| Compound | Symmetry | Case | Functional | Volume change (at 12% compressive strain) [%] | Volume change (at 14% compressive strain) [%] | Volume change (at 16% compressive strain) [%] | Volume change (at 18% compressive strain) [%] | Volume change (at 18.5% compressive strain) [%] | Volume change (at 20% compressive strain) [%] |
|---|---|---|---|---|---|---|---|---|---|
| AsB | F-43m, cubic | compression ∥ [110], all other σ_ij = 0 | DFT-r2SCAN | -9.5 | -11.1 | -12.4 | -13.5 | -13.6 | -14.0 |